Simulation summary

Calculations on Co6OF11 in Amm2 with DFT-r2SCAN yield a maximum site-projected spin moment of 2.960 Bohr magnetons.
With DFT-PBEsol, we obtain for GeTiO3 in Amm2 a theoretical band gap of 2.03 eV.